DFT results

| Crystal | Symmetry | System | Functional | Remark | Result |
|---|---|---|---|---|---|
| Ru | P63/mmc | (01-12) face, outermost Ru atom of a relaxed 1×1 slab, thickness 15.8 Å, interlayer spacing 0.53 Å at the cleavage plane | DFT-r2SCAN | - | z − z_bulk (z along the outward surface normal) -0.14 Å; displacement parallel to the surface from the ideal bulk site 0.01 Å; net Bader charge -0.08 e; minimum Ru-Ru distance 2.477 Å |
| CoSi2 | Fm-3m | (100) surface, fluorite-type structure, 15.9 Å slab, relaxed in the 1×1 cell, cut between atomic planes 1.33 Å apart, with Co outermost on one side and Si on the other, on the side cut with Co outermost, for the Si atom 1.24 Å below the outermost atom | DFT-r2SCAN | r2SCAN probably overstates the clean faces' magnetism | z − z_bulk (z along the outward surface normal) 0.00 Å; displacement parallel to the surface from the ideal bulk site 0.00 Å; net Bader charge 0.67 e; shortest Si-Co interatomic distance 2.249 Å; magnetic moment on the atom 0.00 μB |